First-principles data

formula	space group	theory	result	expt.
PdZr$_{7}$O$_{16}$	#1	r2SCAN	density 6.06 g/cm3; energy relative to competing phases 56 meV/atom; cohesion energy 7.00 eV/atom	-
Ba2HgS3	Pnma	r2SCAN	density 5.55 g/cm3; energy relative to competing phases 5 meV/atom; cohesion energy 3.95 eV/atom	density = 5.65 g/cm³ (orthorhombic, X-ray density)
PtIn$_{6}$Ge$_{2}$O$_{9}$	#225	r2SCAN	density 7.56 g/cm3; energy relative to competing phases -27 meV/atom; cohesion energy 4.59 eV/atom	-
ScPO$_{4}$	#62	r2SCAN+U	density 3.01 g/cm3; energy relative to competing phases 52 meV/atom	ScPO4 (tetragonal, I41/amd): density = 3.7 g/cm³